formula	symmetry	functional	energy of formation [eV/atom]	experimental value
potassium copper fluoride (KCuF$_3$)	Pm-3m	r2SCAN	-2.37	-
thallium silver strontium telluride (TlAg$_2$SrTe$_4$)	I4mm	r2SCAN+rVV10	-0.62	-
A15 V3Ge	Pm-3n	r2SCAN	-0.38	formation enthalpy = -141.2 kJ/mol (cubic, 298 K)
lanthanum beryllium hydride (LaBe$_2$H$_7$)	Cm	r2SCAN	-0.34	-
lithium platinum sulfide (Li$_2$PtS$_2$)	Immm	r2SCAN+rVV10	-0.98	-
Zr-Tc-Al compound ZrTcAl	Cmcm	r2SCAN	-0.56	-
potassium titanium iridium oxide (K$_2$TiIrO$_6$)	Fm-3m	r2SCAN+U	-1.97	-
F$_5$OTcV	P2/c	r2SCAN+U	-2.64	-
cubic Na$_3$Sb	Fm-3m	r2SCAN+rVV10	-0.55	Na3Sb (Na3Bi type, P63/mmc): formation enthalpy = -47.2 kcal/mol (298 K)
TlMnCrCl6	F-43m	r2SCAN	-1.40	-
BK$_4$LiO$_4$	I222	PBE	-1.64	-
ordered BaHg$_{0.5}$Cd$_{0.5}$Te$_2$	I-42m	r2SCAN	-1.20	-
MnPdGa4	P42/mmc	r2SCAN	-0.28	-
lanthanum magnesium palladium oxide (La$_2$MgPdO$_6$)	R-3	r2SCAN+rVV10	-2.77	-
Mn3Zn2	Cmcm	r2SCAN	-0.08	-
K$_2$MgO$_6$Si$_2$	I-42m	r2SCAN	-2.79	-